Computed values

Calculations on Al diffusion along the (21-31) twin boundary in hcp Ru with DFT (PBEsol) (remark: the same calculation in r2SCAN missed its lab check) yield an energy of substitutional Al above the most favourable Al configuration there of 0.00 eV, an energy of the Al_Ru–V_Ru pair relative to the most stable Al state there of 1.24 eV and an Al interstitial(cy) energy relative to the Al ground-state configuration there of 1.09 eV. With r2SCAN meta-GGA, we obtain for grain-boundary diffusion of Al along the Σ11 (113)[1-10] symmetric tilt boundary of fcc Rh (remark: this method missed its lab check) an energy of substitutional Al above the most favourable Al configuration there of 0.00 eV, an energy of the Al_Rh–V_Rh pair relative to the most stable Al state there of 1.48 eV and an Al interstitial(cy) energy relative to the Al ground-state configuration there of 2.48 eV.